crystal  space group  functional  result
GaInMg₂  Fm3̄m, No. 225  DFT-r2SCAN  states at the Fermi level 0.28 per eV per atom
FeO₁₂P₃SrTi  R3c, No. 161  r²SCAN+U  electrons per atom (filled shells, O 2p) 5.1; band centre from the valence band top (filled shells, O 2p) -2.99 eV
IrO₆RbW  Imma, No. 74  DFT-r2SCAN  states at Fermi level with spin-orbit coupling 0.15 per eV per atom; cohesive energy with spin-orbit coupling 5.27 eV/atom
C₁₃H₁₁FeNO  P1̄, No. 2  r²SCAN+rVV10  calculated least direct gap 2.66 eV
N₆NbSc₂Zr₃  C2/m, No. 12  DFT-r2SCAN  interband ε2 (0.5 eV) 9.8; interband ε2 (0.75 eV) 64; interband ε2 (1 eV) 74; interband ε2 (1.25 eV) 22; interband ε2 (1.5 eV) 10; interband ε2 (2 eV) 3.7
Rb2PuCl5  Pnma  r²SCAN+U  energy of formation -2.41 eV per atom
La3Ir2Ga4  C2/m  DFT-r2SCAN  wavelength (dip in reflectance) 480 nm; reflectance (dip in reflectance) 44 %
AgGeSeS2  C2/m  r²SCAN+rVV10  nearest neighbours (Ge–S) 2.21 Å; nearest neighbours (Ge–Se) 2.36 Å; nearest neighbours (Ag–S) 2.50 Å
ScYZn₄  Immm, No. 71  DFT-r2SCAN  resistivity times mean free path along worst axis 15.6 ×10⁻¹⁶ Ω m²
CdCl₄Ga₂  Pbam, No. 55  r²SCAN+rVV10  nearest neighbours (Cd–Cl) 2.59 Å; nearest neighbours (Ga–Cl) 2.77 Å
CuLiSe₃Th  Cmcm, No. 63  DFT-r2SCAN  energy of formation -1.39 eV per atom
Br₆FeIr  P3̄1c, No. 163  r²SCAN+U+rVV10 shifted to the HSE06 gap  refractive index at long wavelengths 2.42; electronic permittivity 5.84; refractive index at 589 nm 2.81; birefringence at long wavelengths 0.146; birefringence at 589 nm 0.476; onset of direct absorption at 1 per μm 1.92 eV
As₃Ca₂Ni₄Sb  P4̄m2, No. 115  DFT-r2SCAN  colour CIELAB (L*) 70; colour CIELAB (a*) 7; colour CIELAB (b*) 11; colour CIELAB (C*) 13
CaFNSr  R3m, No. 160  r²SCAN+SOC  valence spin splitting 1 meV; conduction spin splitting 0.00 meV
AsFSrZn  P4/nmm, No. 129  r²SCAN shifted to the HSE06 gap  refractive index at long wavelengths 2.66; electronic permittivity 7.09; refractive index at 589 nm 2.93; birefringence at long wavelengths 0.248; birefringence at 589 nm 0.386; onset of direct absorption at 1 per μm 2.74 eV
TaTi₂Zn₆  P6/mmm, No. 191  DFT-r2SCAN  energy of formation -0.16 eV per atom
Ag₅Au₂Ba₄  P2/m, No. 10  DFT-r2SCAN  colour CIELAB (L*) 77; colour CIELAB (a*) -1; colour CIELAB (b*) 6; colour CIELAB (C*) 6
InMg₂Pd  P6₃/mmc, No. 194  DFT-r2SCAN  volume 19.8 Å³ per atom
CuPt₆W  P4/mmm, No. 123  DFT-r2SCAN  calculated band gap with spin-orbit coupling 0.00 eV
Cl₄La₃O₄Pu  Pmm2, No. 25  DFT-r2SCAN  sizes of spin moments (with spin-orbit coupling, Pu) 4.23 μB; net spin moment (with spin-orbit coupling) 4.86 μB per formula unit
F₅Mn  Pbcm, No. 57  r²SCAN+U+rVV10 shifted to the HSE06 gap  refractive index at 589 nm (along a) 2.24; refractive index at 589 nm (along b) 2.01; refractive index at 589 nm (along c) 2.06
Cr₂Te₄Zn  Fd3̄m, No. 227  DFT-HSE06  calculated band gap 0.24 eV
In₃PtY₂  Pmm2, No. 25  DFT-r2SCAN  states at Fermi level with spin-orbit coupling 0.49 per eV per atom
CsHgLaTe₃  Cmcm, No. 63  r²SCAN+rVV10 shifted to the HSE06 gap  calculated onset above band gap 0.16 eV; onset of direct absorption at 10 per μm 2.78 eV; direct absorption at 589 nm 2.6 per μm; efficiency of an ideal solar cell 0.5 μm thick by direct absorption 22.4 %
C₂SSc₆Se₃  C2/m, No. 12  DFT-r2SCAN  elastic constant (C46) 12.9 GPa
Mg₆ScZr  P4/mmm, No. 123  DFT-r2SCAN  elastic constant (C11) 68.2 GPa; elastic constant (C12) 39.7 GPa; elastic constant (C13) 42.8 GPa; elastic constant (C33) 64.2 GPa; elastic constant (C44) 51.5 GPa; elastic constant (C66) 48.5 GPa
Ba₃P₄Si₂  C2/c, No. 15  r²SCAN+rVV10  mean Bader basin volume (Ba) 28.5 Å³; mean Bader basin volume (Si) 12.6 Å³; mean Bader basin volume (P) 35.7 Å³
Cd2Sb2O7  Fd-3m  DFT-HSE06  calculated band gap 2.25 eV
LaRe2Si2  Imma  DFT-r2SCAN  energy of formation -0.59 eV per atom
Ga₄Mg₂NiPd  Amm2, No. 38  DFT-r2SCAN  field gradient Vzz (Ni) 1.25 ×10²¹ V/m²; field gradient's asymmetry (Ni) 0.30; quadrupole coupling size (Ni) 4.88 MHz; highest NQR line (Ni) 2.48 MHz; field gradient Vzz (Pd) 3.19 ×10²¹ V/m²; field gradient's asymmetry (Pd) 0.16
AlLi₂MgPd₄  R3̄m, No. 166  DFT-r2SCAN  interband ε2 (0.5 eV) 86; interband ε2 (0.75 eV) 49; interband ε2 (1 eV) 30; interband ε2 (1.25 eV) 20; interband ε2 (1.5 eV) 14; interband ε2 (2 eV) 13
La2IrO5  I4/m  DFT-r2SCAN  net moment 0.00 μB per atom